| Crystal | System | Theory | Remark | Reaction energy with each species adsorbed separately [eV] |
|---|---|---|---|---|
| CH2* → CH* + H* on the Si-terminated CoSi2(111) surface | - | RPBE//rev-vdW-DF2 | not checked against measurements | 0.86 |
| RuF* → Ru* + F* on C-precovered Ru(0001) (3.9 C/nm²) | supercell area of 1.02 nm² | r2SCAN+rVV10//rev-vdW-DF2 | this method puts whole depositions too far uphill; the search may have missed a lower arrangement of the layer | 0.94 |